TASK on r2SCAN geometries run on bulk GaSb (F-43m) in which S substitutes for 6.25% of the Sb (N_S = 1.1×10²¹ cm⁻³), periodic array of neutral dopants, at the undoped r2SCAN+rVV10 lattice, no spin-orbit coupling (remark: not checked against measurements; the band is ill-defined at some k-points) finished: spectral weight kept by the unfolded band (at the Fermi surface) = 52 %, share of the band on S (at the Fermi surface) = 7.1 %, share of the band on the replaced atom before doping (at the Fermi surface) = 3.2 %
LAK on r2SCAN geometries run on bulk ZnTe (F-43m) in which Cu substitutes for 6.25% of the Zn (N_Cu = 1.1×10²¹ cm⁻³), periodic array of neutral dopants, at the undoped r2SCAN+rVV10 lattice, no spin-orbit coupling (remark: not checked against measurements) finished: spectral weight kept by the unfolded band (at the Fermi surface) = 66 %, share of the band on Cu (at the Fermi surface) = 20 %, share of the band on the replaced atom before doping (at the Fermi surface) = 1.2 %
HSE06 on r2SCAN geometries run on bulk AlP (F-43m) in which Cd substitutes for 6.25% of the Al (N_Cd = 1.5×10²¹ cm⁻³), periodic array of neutral dopants, at the undoped r2SCAN lattice, no spin-orbit coupling (remark: not checked against measurements) finished: spectral weight kept by the unfolded band (at the Fermi surface) = 59 %, share of the band on Cd (at the Fermi surface) = 8.0 %, share of the band on the replaced atom before doping (at the Fermi surface) = 1.1 %
TASK on r2SCAN geometries run on Se-site-doped ZnSe (F-43m) with 6.9×10²⁰ As atoms per cm³ (3.12% of that sublattice), periodic array of neutral dopants, at the undoped r2SCAN lattice, no spin-orbit coupling (remark: not checked against measurements) finished: spectral weight kept by the unfolded band (at the Fermi surface) = 61 %, share of the band on As (at the Fermi surface) = 17 %, share of the band on the replaced atom before doping (at the Fermi surface) = 2.4 %